{"formula": "AlHf7N2", "sg": "Fm-3m, no. 225", "case": "same cell size and shape as Ti7AlN2", "xc": "DFT-PBEsol", "bulk modulus [GPa]": 352}
{"formula": "SiGe3N4O2", "sg": "P1, no. 1", "case": "(001)-plane biaxial strain: +4.5%, cell clamped out of plane", "xc": "hybrid DFT (HSE06)", "mean distance to the nearest neighbour [Å]": 1.753, "shortest distance from N to its first shell of neighbours [Å]": 1.764, "longest distance from N to its first shell of neighbours [Å]": 1.877}